Simulation summary

Calculations on the sodium silver gold carbide Na₃AgAu₂C₆ (space group C2/m, #12) with HSE06 yield a D_calc of 4.727 g/cm^3, an avg. NN distance rNN of 1.802 Å, a unit-cell parameter a of 11.79 Å, a b-axis lattice constant of 5.354 Å, a cell length c of 7.499 Å and a conventional unit-cell parameter β of 107.4 degrees. Calculations on the (100) face of magnesium manganese phosphide MgMnP (space group P4/nmm, #129) (9.3 Å thick film) with optB86b-vdW yield a magnetic moment per atom of 0.86 μB/atom.